Calculated properties

| Compound | Case | Functional | Remark | Result |
|---|---|---|---|---|
| elementary step chain-C6* → CCCC* + C2* over Mo(110) | chain-C6: a chain of bare carbon atoms | rev-vdW-DF2 | this method missed its lab check | energy barrier for the surface reaction from the adsorbed initial state 0.64 eV |
| reaction NH3* → NH2* + H* on Ru(0001) precovered with 2.9 tmm per nm² | 1.02 nm² cell, tmm: trimethylenemethane | r2SCAN+rVV10//rev-vdW-DF2 | the same calculation in rev-vdW-DF2 missed its lab check on clean surfaces' barriers | energy barrier for the surface reaction from the adsorbed initial state 1.12 eV; reverse activation barrier from the separately adsorbed products 1.53 eV; apparent activation energy relative to the gas-phase reactant 0.67 eV; ΔE_a,app (covered − clean), with gas-phase reference states 0.74 eV |
| reaction Ir(Me-amd)* → Ir* + Me-amd* on Ir(111) | Me-amd: N,N'-dimethylacetamidinate | rev-vdW-DF2 | this method missed its lab check | energy barrier for the surface reaction from the adsorbed initial state 0.58 eV |
| reaction Mo(C6H6)* → Mo* + C6H6* on Si-terminated hexagonal MoSi2(10-11) | - | r2SCAN+rVV10//rev-vdW-DF2 | the same calculation in rev-vdW-DF2 missed its lab check; the saddle has no imaginary mode on a rigid slab; a much lower path may exist; DFT didn't follow the whole path | energy barrier for the surface reaction from the adsorbed initial state 2.96 eV |
| CHCNH* → CNH* + CH* on Rh(111) | - | rev-vdW-DF2 | this method missed its lab check | energy barrier for the surface reaction from the adsorbed initial state 0.75 eV |